Computed values

Calculations on In₇Te₁₀ (R32) with rVV10 (remark: doubtful: it includes the strain energy of another functional's geometry) yield a ΔEf of -0.25 eV/atom.
With DFT (PBEsol), we obtain for BaSrScTiO₆ (F4̄3m) a ΔEf of -3.07 eV/atom.
Calculations on ordered Si₀.₅Sn₀.₅ (I2₁3) with SCAN+rVV10 (remark: doubtful: it includes the strain energy of another functional's geometry) yield a ΔEf of 0.38 eV/atom.
With r2SCAN+rVV10, we obtain for Hg₇Se₂Te₅ (Cm) a ΔEf of -0.17 eV/atom.
With AM05, we obtain for Y₂Pd₂Pt₄Si (C2/m) (remark: doubtful: it includes the strain energy of another functional's geometry) a ΔEf of -1.02 eV/atom.
With DFT (r2SCAN), we obtain for Pb₄Si₄Ge₅C₃ (Imm2) a ΔEf of 0.50 eV/atom.
With PET-OMAD-S+D3(BJ) (machine-learned potential), we obtain for MgHgSi2P4 (I-4) a ΔEf of -0.24 eV/atom.
With hybrid DFT (HSE06), we obtain for ordered Cs₀.₇₅Rb₀.₂₅Hg (P1) a ΔEf of -0.22 eV/atom.
Calculations on Bi₂Sb₂Se₃Te₃ (P2/m) with DFT (LDA) (remark: doubtful: it includes the strain energy of another functional's geometry) yield a ΔEf of -0.21 eV/atom.
With MS1, we obtain for InSiS₃ (P3̄1m) (remark: doubtful: it includes the strain energy of another functional's geometry) a ΔEf of -0.60 eV/atom.
Calculations on BeZnSe2 (Pmc21) with MACE-MPA-0 (machine-learned potential) yield a ΔEf of -0.74 eV/atom.
With r2SCAN+D3(BJ)-ATM, we obtain for InAl₄AsSb₄ (R3m) a ΔEf of -0.26 eV/atom.
With MACE-MPA-0 (machine-learned potential), we obtain for Hf2Te3SCl4 (Cm) (remark: doubtful: it includes the strain energy of another functional's geometry) a ΔEf of -1.23 eV/atom.
Calculations on Ag₇Al (I4/mmm) with DFT (LDA) (remark: doubtful: it includes the strain energy of another functional's geometry) yield a ΔEf of -0.04 eV/atom.
With hybrid DFT (HSE06), we obtain for NbRh (P21/m) (remark: doubtful: it includes the strain energy of another functional's geometry) a ΔEf of -0.57 eV/atom.
With DFT (r2SCAN), we obtain for Zr2S3 (R-3) a ΔEf of -1.85 eV/atom.